{"formula": "A-type La₂O₃", "case": "Si_La, Cs-symmetric defect, net charge -1", "xc": "PBEsol at r2SCAN's lattice", "remark": "the structure may be metastable in r2SCAN", "average Si–O bond length over 2 bonds to the defect Si [Å]": 1.746}